Calculated properties

Compound  Space group  Case  Method  Remark  Result  experiment
Mg1 Pd3 Sc2  #123  +1.2% uniaxial strain along [110]  mBEEF  -  volume 17 Å³ per atom  -
Ca2AuNi2  Immm  -  PBEsol  -  lowest optical phonon at the zone centre (negative if imaginary) 87.29 cm⁻¹; electron-phonon coupling constant λ 0.200; electrons' mean free path at 300 K 14.07 nm  -
Mg3ZnSe4  Amm2  +1% biaxial strain in the (010) plane  PBEsol  -  energy relative to the unstrained cell 1.185 meV/atom; mean in-plane stress, positive in tension 0.719 GPa  -
O1 Sc3 Sn1  #221  -  HSE06  -  density of states within about 0.4 eV of the Fermi level 0.790 states/eV per atom  -
Ga1 In2 P3  #119  at 2 GPa  GW (G0W0 from r2SCAN)  -  calculated smallest direct gap 1.825 eV  -
Bi1 Br6 In1 Rb2  #146  -  CAM-B3LYP  -  volume 43 Å³ per atom  -
Ba1 Ca1 Cd1 Sb2  #36  -  PET-MAD-S 1.6 (machine-learned potential)  -  volume 33 Å³ per atom  -
SiBr2Cl  C2/m  at 0.5 GPa  HSE06+D3  -  lowest optical phonon at the zone centre (negative if imaginary) 19.32 cm⁻¹  -
Pt2 Ta1  #71  at 6 GPa  r²SCAN  without LO-TO splitting  highest zone-center phonon 179 cm⁻¹  -
Ag1 Co1 V4  #123  -  r²SCAN  -  density of states within about 0.2 eV of the Fermi level 1.070 states/eV per atom  -
NbPt2  Cmcm  -  PBEsol  doubtful: this method may have relaxed the cell to another structure than the given one  phonon-limited resistivity at 300 K 30 μΩ cm  -
Fe1 Pb2  #69  -  optB86b-vdW+SOC  -  magnetic moment 0.0 μB per atom  -
Na2MgTiTe4  P2/m  -  PET-OMAD-S (machine-learned potential)  -  volume 27 Å³ per atom  -
Ag2 Pd1 Pt5  #38  -  PBEsol  -  calculated band gap 0.0 eV  -
Li1 Pb1 Rh1 Ti1  #216  +1% uniaxial strain along [001]  MS-B86bl  -  calculated smallest direct gap 1.469 eV  -
Ca1 Ge1 Zn1  #194  on the lattice of CaZnSi  PBEsol  -  density of states within about 0.2 eV of the Fermi level 0.245 states/eV per atom; Drude plasma energy (mean over directions) 1.811 eV; Drude plasma energy (in the basal plane) 1.946 eV; Drude plasma energy (along c) 1.505 eV; resistivity times mean free path, ρλ (mean over directions) 68.34 10⁻¹⁶ Ω m²; resistivity times mean free path, ρλ (in the basal plane) 73.48 10⁻¹⁶ Ω m²  -
Co1 Cs1 O2  #129  -  r²SCAN  not the ground state  formation energy -1.3 eV per atom  -
Al2 As1 In3 Sb4  #160  -  r²SCAN  without LO-TO splitting  highest zone-center phonon 349 cm⁻¹  -
Ni2 Pt7  #162  +0.8% biaxial strain in the (11-20) plane  r²SCAN  -  lattice constant a 4.785 Å; lattice constant c 6.714 Å; density 18.64 g/cm³; mean distance to the nearest neighbour 2.675 Å; shortest distance from Ni to its first shell of neighbours 2.671 Å; longest distance from Ni to its first shell of neighbours 2.778 Å  -
wurtzite BN  -  -  HSE06+BSE  -  binding energy of the lowest direct exciton 0.591 eV; energy of the lowest bright exciton 9.415 eV; refractive index at 589 nm with excitons 2.198  BN (cubic, F-43m): refractive index 2.12; BN (hBN, P63/mmc): exciton binding energy 149 meV (single crystal, optical absorption and cathodoluminescence)
C1 Cr1 N2 Nb2  #71  +1.5% biaxial strain in the (010) plane  PBEsol  -  volume 10 Å³ per atom  -
GaAl2BN4  I-4  at 8 GPa  PET-OMat-S (machine-learned potential)  -  volume 9 Å³ per atom  -
Cu1 Ga3 P2 S2  #115  -  r2SCANh  -  calculated band gap 1.7 eV  -
Cr1 V7  #139  -  r2SCAN-L  -  volume 13 Å³ per atom  -